With r2SCAN, we obtain for Cs2HfBr5I (I4mm) (-1% uniaxial strain along [110]) a mean transverse strain of 0.348 %.
Calculations on CuTi2Ge (P4/mmm, No. 123) (under biaxial strain of -0.5% in the (001) plane) with PET-OMat-S (machine-learned potential) (remark: without LO-TO splitting) yield a highest zone-center phonon frequency of 316 cm⁻¹.
With r2SCAN, we obtain for Al6RhRu5 (P4/mmm, No. 123) a density of states within about 0.4 eV of the Fermi level of 0.630 states/eV per atom.
With r2SCAN, we obtain for Hg2Be3S5 (R3m) (remark: without LO-TO splitting) a highest zone-center phonon frequency of 653 cm⁻¹.
Calculations on Ag2BC2 (I4/mmm, No. 139) (in the Mg2BC2 lattice) with r2SCAN yield a density of states within about 0.2 eV of the Fermi level of 0.517 states/eV per atom.
With PBEsol, we obtain for WVN (P2/m) a calculated band gap of 0.00 eV.
Calculations on Nb4MoCN4 (P3m1, No. 156) with PBEsol yield a lowest optical phonon at the zone centre (negative if imaginary) of 109.8 cm⁻¹, a resistivity from phonons at 300 K (in the basal plane) of 24.89 μΩ cm, a resistivity from phonons at 300 K (along c) of 1559 μΩ cm, an electron-phonon coupling constant λ of 0.210 and an electrons' mean free path at 300 K of 7.337 nm.
With r2SCAN+rVV10, we obtain for CoRuTa (P6_3/mmc, No. 194) (at 6 GPa) a density of states within about 0.2 eV of the Fermi level of 0.591 states/eV per atom.